First-principles data

Hf3Zr2SnO2 (C2) / GGA-PBEsol (remark: doubtful: the cell and its end members may not have kept one structure) / energy of mixing ΔE_mix (reference states: Hf₃Zr₃O₂ and Hf₃Sn₃O₂, both in space group P321) -10.80 meV atom⁻¹